- polar orthorhombic (Pca21) HfO2 with Ca on 6.25% of the cation sites and compensating vacancies on 3.12% of the O sites, stress-free, one quasi-random Hf30Ca2O62 cell: GGA-PBEsol mean static relative permittivity at constant strain 22.0, clamped static relative permittivity along a (long axis) 19.9, low-frequency dielectric constant along [010], clamped cell 23.1, clamped static relative permittivity along the polar axis c 23.0
- amorphous SiO2 surface bearing 4.1 OH groups per nm², Si(NCO)4 adsorbed, 1.45 nm² cell: transition-state theory on HSE06-D3(BJ)//r2SCAN+rVV10 (remark: not checked against measurements; one patch of a glass that a learned potential made; the reference surface relaxed to a lower form; the slab has a lower form) E_a(molecular desorption, 250 °C) in the Arrhenius rate law 1.09 eV, log10 of the rate constant for non-dissociative desorption in s⁻¹ at 150 °C 6.9, log10 of the rate constant for non-dissociative desorption in s⁻¹ at 250 °C 9.4, log10 of the rate constant for non-dissociative desorption in s⁻¹ at 350 °C 11.0, log10 of the rate constant for non-dissociative desorption in s⁻¹ at 450 °C 12.2
- OH-covered Cu2O(100) (5.6 bridging OH per nm²), a model for native Cu oxide, reaction C4H10O3P* + H2 → BuPO3H2 + H* at a full inhibitor layer of butylphosphonic acid (bound by BuPO3H2 + OH* → PC4H10O3* + H2O; 5.6 per nm²), 1.43 nm² cell, gas at 10 Pa: transition-state theory on rev-vdW-DF2//r2SCAN+rVV10 (remark: r2SCAN+rVV10 missed its lab check on layers' densities and losses; a higher saddle may lie on the way; a lower path may exist) common logarithm of the rate coefficient for the reverse process (per second) at 250 °C 4.5, log10 of the reactive sticking coefficient at 250 °C -16.6
- aqueous cleavage of the Si-O bond of SiH(SiH3)2-OH (a cluster model of silicon) by F⁻, 3 further explicit waters, etchant at 1 mol/L, associative path: ωB97M-V/C-PCM//B3LYP-D4 (remark: this method missed its lab check) effective activation Gibbs energy at 25 °C (maximum rise above the lowest preceding minimum, reactants included) 81.6 kJ mol⁻¹, lg(k/s⁻¹) per bond from Eyring theory at 25 °C and c(etchant) = 1 mol/L -1.5